{"formula": "interstitial H defect in the near-interface region of an amorphous Al2O3/bixbyite In2O3(001) stack", "case": "on the a-Al2O3 side, 4.9 Å from interface 2, bonds: 1 O at charge +1, 2 Al at charge -1", "xc": "TASK", "remark": "one site in one model; one charge is only metastable; the same calculation in HSE06 missed its lab check", "transition level above valence band of bixbyite In2O3 (+1/0) [eV]": 4.62, "transition level above valence band of bixbyite In2O3 (+1/-1) [eV]": 3.13}